NbV6Mo12 (space group P-1) was studied in r²SCAN, where its number of electrons in occupied 4d states per Nb atom equals 4.3, its Nb 4d-band center vs. EF (occupied states) equals -2.21 eV, its number of electrons in occupied 3d states per V atom equals 3.8, its V 3d-band center vs. EF (occupied states) equals -1.67 eV, its number of electrons in occupied 4d states per Mo atom equals 5.3 and its Mo 4d-band center vs. EF (occupied states) equals -2.49 eV.

Within r²SCAN, CaYZn2 (space group P4/mmm, #123) is found to have a number of electrons in occupied 4d states per Y atom of 2.7, an Y 4d-band center vs. EF (occupied states) of -1.53 eV, a number of electrons in occupied 3d states per Zn atom of 10 and a Zn 3d-band center vs. EF (occupied states) of -7.16 eV.

AgZr2F11 (space group Ibam, #72) was studied in r²SCAN, where its number of electrons in occupied 4d states per Ag atom equals 8.8, its normalized first moment of the occupied Ag 4d projected density of states about the VBM equals -3.08 eV, its number of electrons in occupied 4d states per Zr atom equals 1.5, its normalized first moment of the occupied Zr 4d projected density of states about the VBM equals -2.74 eV, its number of electrons in occupied 2p states per F atom equals 5.5 and its normalized first moment of the occupied F 2p projected density of states about the VBM equals -1.76 eV.

Ag2HgF6 (space group P-1, #2) was studied in r2SCAN+rVV10, where its number of electrons in occupied 4d states per Ag atom equals 9.3, its normalized first moment of the occupied Ag 4d projected density of states about the VBM equals -2.47 eV, its number of electrons in occupied 5d states per Hg atom equals 9.9, its normalized first moment of the occupied Hg 5d projected density of states about the VBM equals -4.54 eV, its number of electrons in occupied 2p states per F atom equals 5.7 and its normalized first moment of the occupied F 2p projected density of states about the VBM equals -3.42 eV.

Ti5Ru3 (space group P4/mmm, #123) was studied in r²SCAN, where its number of electrons in occupied 3d states per Ti atom equals 2.9, its Ti 3d-band center vs. EF (occupied states) equals -1.74 eV, its number of electrons in occupied 4d states per Ru atom equals 7.4 and its Ru 4d-band center vs. EF (occupied states) equals -2.76 eV.

Within r2SCAN+rVV10, C17H10F4N2 (space group P-1) is found to have a number of electrons in occupied 2p states per F atom of 5.0 and a normalized first moment of the occupied F 2p projected density of states about the VBM of -7.21 eV.

Within r²SCAN, AgGa4Al7 (space group P-3m1, #164) is found to have a number of electrons in occupied 3p states per Al atom of 2.0 and an Al 3p-band center vs. EF (occupied states) of -4.60 eV.

MgTi4InC2 (space group P-6m2, #187) was studied in r²SCAN, where its number of electrons in occupied 3d states per Ti atom equals 2.8, its Ti 3d-band center vs. EF (occupied states) equals -2.06 eV, its number of electrons in occupied 5s states per In atom equals 1.2, its In 5s-band center vs. EF (occupied states) equals -5.46 eV, its number of electrons in occupied 5p states per In atom equals 2.3 and its In 5p-band center vs. EF (occupied states) equals -2.87 eV.

Within r2SCAN+rVV10, Hg3CdS4 (space group Pmn2_1, #31) is found to have a number of electrons in occupied 5d states per Hg atom of 10, a normalized first moment of the occupied Hg 5d projected density of states about the VBM of -6.39 eV, a number of electrons in occupied 4d states per Cd atom of 10, a normalized first moment of the occupied Cd 4d projected density of states about the VBM of -8.02 eV, a number of electrons in occupied 3p states per S atom of 5.1 and a normalized first moment of the occupied S 3p projected density of states about the VBM of -2.58 eV.

CrNbO4 (space group I-4m2, #119) was studied in r2SCAN+U, where its number of electrons in occupied 3d states per Cr atom equals 4.0, its normalized first moment of the occupied Cr 3d projected density of states about the VBM equals -2.56 eV, its number of electrons in occupied 4d states per Nb atom equals 2.5, its normalized first moment of the occupied Nb 4d projected density of states about the VBM equals -5.36 eV, its number of electrons in occupied 2p states per O atom equals 4.9 and its normalized first moment of the occupied O 2p projected density of states about the VBM equals -3.92 eV.

Within r²SCAN, Y2PtGa (space group P4/mmm, #123) is found to have a number of electrons in occupied 4d states per Y atom of 2.0, an Y 4d-band center vs. EF (occupied states) of -2.65 eV, a number of electrons in occupied 5d states per Pt atom of 9.0, a Pt 5d-band center vs. EF (occupied states) of -3.50 eV, a number of electrons in occupied 4s states per Ga atom of 1.2 and a Ga 4s-band center vs. EF (occupied states) of -6.44 eV.

Nb2Cr3Ru (space group P6_3/mmc, #194) was studied in r²SCAN, where its number of electrons in occupied 4d states per Nb atom equals 4.1, its Nb 4d-band center vs. EF (occupied states) equals -2.27 eV, its number of electrons in occupied 3d states per Cr atom equals 5.1, its Cr 3d-band center vs. EF (occupied states) equals -2.12 eV, its number of electrons in occupied 4d states per Ru atom equals 7.3 and its Ru 4d-band center vs. EF (occupied states) equals -3.11 eV.

Ba2PtZn3 (space group Fmmm, #69) was studied in r²SCAN, where its number of electrons in occupied 5p states per Ba atom equals 6.0, its Ba 5p-band center vs. EF (occupied states) equals -13.85 eV, its number of electrons in occupied 5d states per Pt atom equals 9.5, its Pt 5d-band center vs. EF (occupied states) equals -2.82 eV, its number of electrons in occupied 3d states per Zn atom equals 10 and its Zn 3d-band center vs. EF (occupied states) equals -7.43 eV.

Within r2SCAN+U, NaCrPuO6 (space group C2/c, #15) is found to have a number of electrons in occupied 3d states per Cr atom of 3.9, a normalized first moment of the occupied Cr 3d projected density of states about the VBM of -4.99 eV, a number of electrons in occupied 6d states per Pu atom of 1.4, a normalized first moment of the occupied Pu 6d projected density of states about the VBM of -3.83 eV, a number of electrons in occupied 5f states per Pu atom of 5.1 and a normalized first moment of the occupied Pu 5f projected density of states about the VBM of -0.98 eV.

Ba4Se3Cl (space group I4/mmm, #139) was studied in r2SCAN+rVV10, where its number of electrons in occupied 5p states per Ba atom equals 6.0, its Ba 5p-band center vs. EF (occupied states) equals -14.79 eV, its number of electrons in occupied 4p states per Se atom equals 5.4, its Se 4p-band center vs. EF (occupied states) equals -3.73 eV, its number of electrons in occupied 3p states per Cl atom equals 5.8 and its Cl 3p-band center vs. EF (occupied states) equals -6.73 eV.

Rb3AgCd2F9 (space group P-3m1, #164) was studied in r²SCAN, where its number of electrons in occupied 2p states per F atom equals 5.8 and its F 2p-band center vs. EF (occupied states) equals -3.38 eV.